DFT results

When AgCuPS₄ in I4̄, #82 ((001) in-plane biaxial strain of -3%) is calculated with GGA-PBEsol, the volume per atom is 21 Å^3/atom.